First-principles data

tetragonal Zr$_{2}$AuAl$_{2}$ [P4/mbm, no. 127], (100) slab, slab thickness = 9.8 Å
functional: HSE06
electronic DOS in a window of about ±0.2 eV centered on the Fermi energy: 0.456 states/eV per atom

trigonal Co$_{2}$Ga$_{2}$Ge [P$\bar{3}$m1, no. 164], (10$\bar{1}$0) slab, slab thickness = 13.7 Å
functional: OFR2
E$_{vac}$ − E$_{F}$: 4.53 eV

rhombohedral Co$_{6}$Pd [R$\bar{3}$m, no. 166], (11$\bar{2}$0) slab, slab thickness = 6.3 Å
functional: PBEsol
nearest-neighbor distance averaged over all atoms: 2.362 Å
film thickness (nucleus to nucleus): 5.550 Å
minimum nearest-neighbour distance: 2.307 Å

cubic MgRuCoSi [F$\bar{4}$3m, no. 216], (110) slab, slab thickness = 12.3 Å
functional: r2SCAN+rVV10
electronic DOS in a window of about ±0.2 eV centered on the Fermi energy: 0.659 states/eV per atom

trigonal Cd$_{5}$ZnS$_{2}$Se$_{4}$ [P31m, no. 157], neutral S$_\text{Cd}$ center (next to 1 S and 3 Se), 36-atom supercell
functional: B3PW91
computed maximum bandgap in the neighbourhood of the Fermi energy: 1.602 eV
computed highest occupied to lowest unoccupied eigenvalue gap: 1.602 eV
net spin magnetisation per cell: 2 Bohr magnetons
largest atomic spin magnetic moment: 0.583 Bohr magnetons

tetragonal Zr$_{4}$NiAg [P4/mcc, no. 124], (101) slab, slab thickness = 4.1 Å
functional: r2SCAN
E$_{vac}$ − E$_{F}$: 3.56 eV

orthorhombic La$_{3}$FeC$_{3}$ [Cmcm, no. 63], (001) slab, slab thickness = 10.9 Å
functional: PBEsol
nearest-neighbor distance averaged over all atoms: 2.101 Å
film thickness (nucleus to nucleus): 8.257 Å
minimum nearest-neighbour distance: 1.759 Å

BaMg2As2 [I4/mmm], (100) surface, 12.9 Å film
functional: PET-OMat-S (machine-learned potential)
E$_{surf}$: 0.77 J/m2